DFT results

At the vdW-DF3-opt2 level, NbW2Au3 (P4/mmm) shows a density of states within about 0.2 eV of the Fermi level of 0.826 states/eV per atom. At the HSE06 level, Hf3TiCN3 (Pmm2) (on the lattice of Hf3ZrCN3) (remark: doubtful: the k-mesh, or the interpolation on it, may be too coarse) shows a density of states within about 0.2 eV of the Fermi level of 0.277 states/eV per atom. At the rVV10 level, tetragonal Pd$_5$SnSe$_2$ (I4/mmm) (+1.5% equibiaxial strain in (001)) shows a density of states within about 0.2 eV of the Fermi level of 0.514 states/eV per atom, an energy relative to the unstrained cell of 2.807 meV/atom and a mean in-plane stress, positive in tension of 1.366 GPa. According to rVV10, trigonal Sn$_2$S$_2$SeTe (P3m1) (under uniaxial strain of -1% in the [1-100] direction) has a density of states within about 0.2 eV of the Fermi level of 0.275 states/eV per atom, an energy relative to the unstrained cell of 0.452 meV/atom and a uniaxial stress, positive in tension of -0.572 GPa.